Calculated properties

* a Si dangling bond (backed by three O) near the interface of SiO2 on Si(001), 3.1 Å into the amorphous SiO2 from interface 1, total charge 0, reaction: Si-H + H2O → Si-OH + H2: r2SCAN+rVV10 + transition-state theory with a kT/h prefactor (remark: one path at one site in one model; not checked against measurements) log10 of the ZPE-corrected forward rate constant in s⁻¹ at 125 °C -6.7, log10 of the ZPE-corrected forward rate constant in s⁻¹ at 400 °C 1.5, log10 k_−1 (k_−1 in s⁻¹, reverse step, ZPE-corrected) at 125 °C -18.3, log10 k_−1 (k_−1 in s⁻¹, reverse step, ZPE-corrected) at 400 °C -5.3
* near-interface Al-O bond in amorphous Al$_2$O$_3$ on 1L WSe$_2$, 1.8 Å into the amorphous Al2O3 from interface 1, total charge 0, reaction: among the atoms of Al-O + H2, a step that breaks Al-O and H-H and forms Al-H, Al-O and O-H: r2SCAN+rVV10 + transition-state theory with a kT/h prefactor (remark: one path at one site in one model; a more direct path may be much lower; not checked against measurements) log10 of the ZPE-corrected forward rate constant in s⁻¹ at 125 °C -4.9, log10 of the ZPE-corrected forward rate constant in s⁻¹ at 400 °C 2.6, log10 k_−1 (k_−1 in s⁻¹, reverse step, ZPE-corrected) at 125 °C 1.9, log10 k_−1 (k_−1 in s⁻¹, reverse step, ZPE-corrected) at 400 °C 6.6
* near-interface regular Si–O bond, a-Y$_2$O$_3$ on a-SiO$_2$, 0.7 Å into the amorphous SiO2 from interface 1, total charge 0, reaction: among the atoms of Si-O + a free H atom, a step that breaks Y-O, Y-O and Si-O and forms Y-O, Y-O, Y-O and O-H: HSE06 + transition-state theory with a kT/h prefactor (remark: one path at one site in one model; a more direct path may be much lower; an end point may not be fully relaxed; may include a change elsewhere in the stack; not checked against measurements) log10 of the ZPE-corrected forward rate constant in s⁻¹ at 125 °C -0.5, log10 of the ZPE-corrected forward rate constant in s⁻¹ at 400 °C 5.2, log10 k_−1 (k_−1 in s⁻¹, reverse step, ZPE-corrected) at 125 °C -5.9, log10 k_−1 (k_−1 in s⁻¹, reverse step, ZPE-corrected) at 400 °C 2.0
* regular Si-N bond near the nitridated SiO$_2$/4H-SiC interface on either polar face of 4H-SiC, 1.2 Å into the 4H-SiC from interface 2, the C face, (000-1), of 4H-SiC against nitrided SiO2, total charge 0, reaction: among the atoms of Si-N + H2O, a step that breaks O-H and forms N-H and Si-O: HSE06 + transition-state theory with a kT/h prefactor (remark: one path at one site in one model; a more direct path may be much lower; not checked against measurements) log10 of the ZPE-corrected forward rate constant in s⁻¹ at 125 °C 8.9, log10 of the ZPE-corrected forward rate constant in s⁻¹ at 400 °C 10.8, log10 k_−1 (k_−1 in s⁻¹, reverse step, ZPE-corrected) at 125 °C 10.1, log10 k_−1 (k_−1 in s⁻¹, reverse step, ZPE-corrected) at 400 °C 11.5